{"compound": "complex formation in water ([ZnCl(H2O)5]⁺ + Cl⁻ ⇄ [ZnCl2(H2O)2] + 3 H2O)", "method": "PBE0-D3(BJ)/SMD//B3LYP-D4 with 12 explicit outer waters", "remark": "the same calculation in ωB97M-V/SMD missed its lab check; the method's mean absolute error on like measurements is 2.2 log units", "log K for binding at 25 °C": 4.1}
{"compound": "formation of [Pb(HO2)(H2O)4]⁺ from [Pb(H2O)6]²⁺ and HO2⁻ with release of 2 H2O in aqueous solution", "system": "ligand, in any protonation state: peroxide", "method": "PBE0-D3(BJ)/SMD//B3LYP-D4 with no outer waters", "remark": "the same calculation in ωB97M-V/SMD missed its lab check; the method's mean absolute error on like measurements is 8.8 log units", "log K for binding at 25 °C": 12.5}
{"compound": "[Co(H2O)6]²⁺ + C4H5NO4²⁻ = [Co(C4H5NO4)(H2O)3] + 3 H2O (aqueous)", "system": "ligand, in any protonation state: iminodiacetate", "method": "r2SCAN-D4/SMD//B3LYP-D4 with 12 explicit outer waters", "remark": "the same calculation in ωB97M-V/SMD missed its lab check; the method's mean absolute error on like measurements is 1.9 log units; a structure keeps a stray imaginary mode", "log K for binding at 25 °C": 14.7}
{"compound": "ligand exchange reaction [In(H2O)6]³⁺ + C2H2N3⁻ → [In(C2H3N3)(OH)(H2O)4]²⁺ + H2O in water", "system": "ligand, in any protonation state: 1,2,4-triazole", "method": "DLPNO-CCSD(T)/CBS//B3LYP-D4 plus ωB97M-V/SMD solvation with no outer waters", "remark": "the same calculation in ωB97M-V/SMD missed its lab check; the method's mean absolute error on like measurements is 9.5 log units", "log K for binding at 25 °C": 16.7}
{"compound": "substitution of C2H3N3 for H2O in aqueous [Zn(C2H3N3)(H2O)5]²⁺ to form [Zn(C2H3N3)2(H2O)4]²⁺", "system": "ligand, in any protonation state: 1,2,4-triazole", "method": "LC-ωPBE-D3(BJ)/SMD//B3LYP-D4 with no outer waters", "remark": "the same calculation in ωB97M-V/SMD missed its lab check; the method's mean absolute error on like measurements is 8.8 log units", "log K for binding at 25 °C": -0.5}
{"compound": "complexation equilibrium [Cu(H2O)6]²⁺ + H2NSO3⁻ ⇌ [Cu(H2NSO3)(H2O)5]⁺ + H2O in water", "system": "ligand, in any protonation state: sulfamate", "method": "r2SCAN-D4/SMD//B3LYP-D4 with no outer waters", "remark": "the same calculation in ωB97M-V/SMD missed its lab check; the method's mean absolute error on like measurements is 8.8 log units", "log K for binding at 25 °C": 5.5}
{"compound": "InF3(H2O)4(aq) + F⁻ = InF4(H2O)2⁻ + 2 H2O", "method": "ωB97M-V/SMD//B3LYP-D4 with no outer waters", "remark": "this method missed its lab check; the method's mean absolute error on like measurements is 8.1 log units", "log K for binding at 25 °C": 17.3, "standard reaction free energy ΔG° at 25 °C [kJ/mol]": -99.0}
{"compound": "formation of [Cd(C3H4N2)(H2O)5]²⁺ from [Cd(H2O)7]²⁺ and C3H4N2 with release of 2 H2O in aqueous solution", "system": "ligand, in any protonation state: imidazole", "method": "PBE0-D3(BJ)/SMD//B3LYP-D4 with no outer waters", "remark": "the same calculation in ωB97M-V/SMD missed its lab check; the method's mean absolute error on like measurements is 8.8 log units", "log K for binding at 25 °C": 6.2}
{"compound": "the aqueous equilibrium [Co(H2O)6]³⁺ + H3SiO4⁻ ⇌ [Co(H3SiO4)(H2O)5]²⁺ + H2O", "system": "ligand, in any protonation state: silicate", "method": "PBE0-D3(BJ)/SMD//B3LYP-D4 with no outer waters", "remark": "the same calculation in ωB97M-V/SMD missed its lab check; the method's mean absolute error on like measurements is 8.8 log units", "log K for binding at 25 °C": 21.7}
{"compound": "complexation equilibrium [Co(H2O)6]²⁺ + C3H3N2⁻ ⇌ [Co(C3H4N2)(OH)(H2O)4]⁺ + H2O in water", "system": "ligand, in any protonation state: imidazole", "method": "ωB97M-V/SMD//B3LYP-D4 with 12 explicit outer waters", "remark": "this method missed its lab check; the method's mean absolute error on like measurements is 1.8 log units", "log K for binding at 25 °C": 10.4, "standard reaction free energy ΔG° at 25 °C [kJ/mol]": -59.6}
{"compound": "aqueous equilibrium [Ce(H2O)9]⁴⁺ + H3SiO4⁻ ⇌ [Ce(H3SiO4)(H2O)7]³⁺ + 2 H2O", "system": "ligand, in any protonation state: silicate", "method": "LC-ωPBE-D3(BJ)/SMD//B3LYP-D4 with no outer waters", "remark": "the same calculation in ωB97M-V/SMD missed its lab check; the method's mean absolute error on like measurements is 8.8 log units", "log K for binding at 25 °C": 27.3}
{"compound": "formation of [Cu(C2H4N4)(OH)(H2O)3]⁺ from [Cu(H2O)6]²⁺ and C2H3N4⁻ with release of 2 H2O in aqueous solution", "system": "ligand, in any protonation state: 3-amino-1,2,4-triazole", "method": "r2SCAN-D4/SMD//B3LYP-D4 with no outer waters", "remark": "the same calculation in ωB97M-V/SMD missed its lab check; the method's mean absolute error on like measurements is 8.8 log units", "log K for binding at 25 °C": 18.6}
{"compound": "ligand substitution reaction [Ru(H2O)6]³⁺ + C3H4N2 → [Ru(C3H4N2)(H2O)5]³⁺ + H2O in water", "system": "ligand, in any protonation state: pyrazole", "method": "PBE0-D3(BJ)/SMD//B3LYP-D4 with 12 explicit outer waters", "remark": "the same calculation in ωB97M-V/SMD missed its lab check; the method's mean absolute error on like measurements is 2.2 log units", "log K for binding at 25 °C": 8.0}
{"compound": "the aqueous equilibrium [Cu(H2O)6]²⁺ + C3H3NS ⇌ [Cu(C3H3NS)(H2O)5]²⁺ + H2O", "system": "ligand, in any protonation state: thiazole", "method": "r2SCAN-D4/SMD//B3LYP-D4 with no outer waters", "remark": "the same calculation in ωB97M-V/SMD missed its lab check; the method's mean absolute error on like measurements is 8.8 log units", "log K for binding at 25 °C": 3.0}
{"compound": "aqueous complexation reaction [In(H2O)6]³⁺ + C8H4O4²⁻ = [In(C8H5O4)(OH)(H2O)4]⁺ + H2O", "system": "ligand, in any protonation state: phthalate", "method": "ωB97M-V/C-PCM//B3LYP-D4 with no outer waters", "remark": "the same calculation in ωB97M-V/SMD missed its lab check", "log K for binding at 25 °C": 32.8}
{"compound": "the aqueous equilibrium [Ce(H2O)9]⁴⁺ + F⁻ ⇌ [CeF(H2O)7]³⁺ + 2 H2O", "method": "ωB97M-V/SMD//B3LYP-D4 with no outer waters", "remark": "this method missed its lab check; the method's mean absolute error on like measurements is 8.1 log units", "log K for binding at 25 °C": 28.3, "standard reaction free energy ΔG° at 25 °C [kJ/mol]": -161.7}
{"compound": "ligand exchange reaction [Fe(H2O)6]³⁺ + H2NSO3⁻ → [Fe(H2NSO3)(H2O)5]²⁺ + H2O in water", "system": "ligand, in any protonation state: sulfamate", "method": "ωB97M-V/C-PCM//B3LYP-D4 with no outer waters", "remark": "the same calculation in ωB97M-V/SMD missed its lab check", "log K for binding at 25 °C": 12.8}
{"compound": "aqueous equilibrium [Ce(SO4)(H2O)7]⁺ + SO4²⁻ ⇌ [Ce(SO4)2(H2O)6]⁻ + H2O", "system": "ligand, in any protonation state: sulfate", "method": "r2SCAN-D4/SMD//B3LYP-D4 with no outer waters", "remark": "the same calculation in ωB97M-V/SMD missed its lab check; the method's mean absolute error on like measurements is 8.8 log units; Ce's f orbital was held fixed, which can move it by several kJ/mol", "log K for binding at 25 °C": 10.4}
{"compound": "substitution of H2O in [ZrF2(H2O)6]²⁺ by F⁻ to give [ZrF3(H2O)5]⁺ in water", "method": "ωB97M-V/SMD//B3LYP-D4 with 12 explicit outer waters", "remark": "this method missed its lab check; the method's mean absolute error on like measurements is 1.8 log units", "log K for binding at 25 °C": 3.0, "standard reaction free energy ΔG° at 25 °C [kJ/mol]": -17.2}
{"compound": "complexation reaction [Cr(H2O)6]³⁺ + C6H4O2²⁻ = [Cr(C6H4O2)(H2O)4]⁺ + 2 H2O in water", "system": "ligand, in any protonation state: catecholate", "method": "PBE0-D3(BJ)/SMD//B3LYP-D4 with no outer waters", "remark": "the same calculation in ωB97M-V/SMD missed its lab check; the method's mean absolute error on like measurements is 8.8 log units", "log K for binding at 25 °C": 46.2}
{"compound": "ligand exchange reaction [Ga(H2O)6]³⁺ + H2PO4⁻ → [Ga(H2PO4)(H2O)5]²⁺ + H2O in water", "system": "ligand, in any protonation state: phosphate", "method": "LC-ωPBE-D3(BJ)/SMD//B3LYP-D4 with no outer waters", "remark": "the same calculation in ωB97M-V/SMD missed its lab check; the method's mean absolute error on like measurements is 8.8 log units", "log K for binding at 25 °C": 11.6}
{"compound": "ligand exchange reaction [Au(H2O)4]³⁺ + C2H3O2⁻ → [Au(C2H3O2)(H2O)3]²⁺ + H2O in water", "system": "ligand, in any protonation state: acetate", "method": "r2SCAN-D4/SMD//B3LYP-D4 with 12 explicit outer waters", "remark": "the same calculation in ωB97M-V/SMD missed its lab check; the method's mean absolute error on like measurements is 1.9 log units", "log K for binding at 25 °C": 4.6}
{"compound": "equilibrium [SbF3(H2O)2](aq) + F⁻(aq) ⇌ [SbF4(H2O)]⁻(aq) + H2O", "method": "LC-ωPBE-D3(BJ)/SMD//B3LYP-D4 with no outer waters", "remark": "the same calculation in ωB97M-V/SMD missed its lab check; the method's mean absolute error on like measurements is 8.8 log units", "log K for binding at 25 °C": 12.9}
{"compound": "reaction of [Ni(H2O)6]²⁺ with S2O3²⁻ in water to give [Ni(S2O3)(H2O)5] and H2O", "system": "ligand, in any protonation state: thiosulfate", "method": "ωB97M-V/SMD//B3LYP-D4 with no outer waters", "remark": "this method missed its lab check; the method's mean absolute error on like measurements is 8.1 log units", "log K for binding at 25 °C": 11.3, "standard reaction free energy ΔG° at 25 °C [kJ/mol]": -64.5}
{"compound": "[Pd(H2O)4]²⁺ + C2O4²⁻ = [Pd(C2O4)(H2O)2] + 2 H2O (aqueous)", "system": "ligand, in any protonation state: oxalate", "method": "ωB97M-V/SMD//B3LYP-D4 with no outer waters", "remark": "this method missed its lab check; the method's mean absolute error on like measurements is 8.1 log units", "log K for binding at 25 °C": 24.5, "standard reaction free energy ΔG° at 25 °C [kJ/mol]": -140.0}
{"compound": "complexation equilibrium [Cu(H2O)6]²⁺ + CHO2⁻ ⇌ [Cu(CHO2)(H2O)5]⁺ + H2O in water", "system": "ligand, in any protonation state: formate", "method": "ωB97M-V/SMD//B3LYP-D4 with no outer waters", "remark": "this method missed its lab check; the method's mean absolute error on like measurements is 8.1 log units", "log K for binding at 25 °C": 8.6, "standard reaction free energy ΔG° at 25 °C [kJ/mol]": -49.4}
{"compound": "the aqueous equilibrium [Co(H2O)6]²⁺ + CH4N2S ⇌ [Co(CH4N2S)(H2O)5]²⁺ + H2O", "system": "ligand, in any protonation state: thiourea", "method": "LC-ωPBE-D3(BJ)/SMD//B3LYP-D4 with no outer waters", "remark": "the same calculation in ωB97M-V/SMD missed its lab check; the method's mean absolute error on like measurements is 8.8 log units", "log K for binding at 25 °C": 1.6}
{"compound": "formation of [Pt(C2H4NO2)(H2O)2]⁺ from [Pt(H2O)4]²⁺ and C2H4NO2⁻ with release of 2 H2O in aqueous solution", "system": "ligand, in any protonation state: glycinate", "method": "PBE0-D3(BJ)/SMD//B3LYP-D4 with 12 explicit outer waters", "remark": "the same calculation in ωB97M-V/SMD missed its lab check; the method's mean absolute error on like measurements is 2.2 log units", "log K for binding at 25 °C": 17.8}
{"compound": "[CoCl(H2O)5]⁺ + Cl⁻ ⇌ [CoCl2(H2O)4] + H2O in water", "method": "ωB97M-V/SMD//B3LYP-D4 with 12 explicit outer waters", "remark": "this method missed its lab check; the method's mean absolute error on like measurements is 1.8 log units", "log K for binding at 25 °C": -1.4, "standard reaction free energy ΔG° at 25 °C [kJ/mol]": 8.2}
{"compound": "ligand substitution reaction [Ru(H2O)6]³⁺ + CH5N → [Ru(CH5N)(H2O)5]³⁺ + H2O in water", "system": "ligand, in any protonation state: methylamine", "method": "r2SCAN-D4/SMD//B3LYP-D4 with 12 explicit outer waters", "remark": "the same calculation in ωB97M-V/SMD missed its lab check; the method's mean absolute error on like measurements is 1.9 log units", "log K for binding at 25 °C": 11.3}
{"compound": "ligand exchange reaction [Ga(H2O)6]³⁺ + C6H5O⁻ → [Ga(C6H5O)(H2O)5]²⁺ + H2O in water", "system": "ligand, in any protonation state: phenolate", "method": "ωB97M-V/SMD//B3LYP-D4 with 12 explicit outer waters plus a DLPNO-CCSD(T) correction found without them", "remark": "the same calculation in ωB97M-V/SMD missed its lab check; the method's mean absolute error on like measurements is 2.3 log units", "log K for binding at 25 °C": 6.5}
{"compound": "equilibrium [PdCl2(H2O)2](aq) + Cl⁻(aq) ⇌ [PdCl3(H2O)]⁻(aq) + H2O", "method": "r2SCAN-D4/SMD//B3LYP-D4 with 12 explicit outer waters", "remark": "the same calculation in ωB97M-V/SMD missed its lab check; the method's mean absolute error on like measurements is 1.9 log units", "log K for binding at 25 °C": 2.1}